Simulation summary

CdGeI₆ (space group No. 149), free-standing 2D crystal, 3 monolayers
functional: PBE+D3
valence band maximum below the vacuum level: 5.97 eV

W₂Mo₃S₃Se₇ (space group No. 8)
functional: PET-OMAD-S+D3(BJ) (machine-learned potential)
shear modulus (VRH average): 48.06 GPa
E_Hill: 118.7 GPa
ν (Hill average): 0.235

InGa3As2Sb2 (space group Fmm2)
functional: PET-MAD-S 1.6 (machine-learned potential)
mean atomic volume: 27.1 Å3/atom

Ta2Nb2C3 (space group R3m), neutral C vacancy (site 3 of 3), 28-atom cell
functional: DFT-PBE
avg. 1NN radial relaxation around the defect (+ outward, − inward): 0.029 angstrom
displacement d_max of the most displaced host atom: 0.101 angstrom

AlVSe₄ (space group No. 10), free-standing 2D crystal, 2 monolayers
functional: optB86b-vdW
remark: doubtful
average DOS within approximately ±0.2 eV of the Fermi level: 0.365 states/eV per atom

WMoGe2Si2 (space group P4mm), neutral Mo vacancy, 24-atom cell, from the pure elements
functional: DFT-r2SCAN
ΔE_f: 3.43 eV

CuCdSn2O6 (space group R3)
functional: DFT-PBEsol
a: 5.410 angstrom
cell length c: 14.31 angstrom
density: 6.995 g/cc
mean distance to the closest neighbouring atom: 2.074 angstrom
mean Sn–neighbor distance (6 nearest neighbors): 2.094 angstrom

Y₂TaNbO₈ (space group No. 71)
functional: MACE-MPA-0 (machine-learned potential)
formation energy per atom: -3.23 eV atom⁻¹

ZnCd₃Te₄ (space group No. 221)
functional: PET-OMAD-S (machine-learned potential)
elastic Debye temperature θ_D: 195.2 K

diamond-cubic Ge, (111) facet, film thickness: 19.7 Å, termination: H
functional: DFT-PBEsol
valence band maximum below the vacuum level: 4.29 eV

GeSi₃ (space group No. 42), substitutional phosphorus on the silicon site (next to 1 Ge and 3 Si), 8.33% P doping
functional: DFT-PBE
a: 3.909 angstrom
b: 9.486 angstrom
cell length c: 9.639 angstrom
doped-site bond distance d_avg, averaged over the 4 nearest neighbours: 2.398 angstrom
per-atom volume change ΔV/V_0: -0.694 %

T2-MgAl₂C₂, (101̄1) facet, 10.5 Å thick layer
functional: DFT-PBE
CBM depth below vacuum: 2.02 eV

MoSeTe (space group No. 164), neutral interstitial oxygen atom, 24 atoms per supercell
functional: rev-vdW-DF2
displacement d_max of the most displaced host atom: 0.378 angstrom

cubic Mg₂Sn, (111) facet, 15.7 Å thick layer
functional: DFT-r2SCAN
CBM depth below vacuum: 2.95 eV

As₄S₂Se₂Br₃Cl (space group No. 6)
functional: MACE-MPA-0+D3(BJ) (machine-learned potential)
mean atomic volume: 26.5 Å3/atom

VSiC₂ (space group No. 160), substitutional scandium on the vanadium site, site fraction 1/7
functional: DFT-PBEsol
a: 3.118 angstrom
cell length c: 15.86 angstrom
doped-site bond distance d_avg, averaged over the 4 nearest neighbours: 2.164 angstrom
per-atom volume change ΔV/V_0: 2.207 %